Computed values

4H-SiC, Na at an interstitial site (Na_i), polytype 4H, defect charge +1, defect conc. 1E20/cm3, excl. free-carrier scattering
functional: r2SCAN + T-matrix and Boltzmann transport
remark: this method missed its lab check on dopants that give free carriers; the defect's scattering is probably a little low
average phonon-defect scattering rate at 2 THz due to force-constant changes only: 0.048 ns⁻¹
average phonon-defect scattering rate at 3 THz due to force-constant changes only: 0.25 ns⁻¹
average phonon-defect scattering rate at 4 THz due to force-constant changes only: 0.84 ns⁻¹
average phonon-defect scattering rate at 6 THz due to force-constant changes only: 5.0 ns⁻¹
average phonon-defect scattering rate at 8 THz due to force-constant changes only: 33 ns⁻¹
average phonon-defect scattering rate at 12 THz due to force-constant changes only: 120 ns⁻¹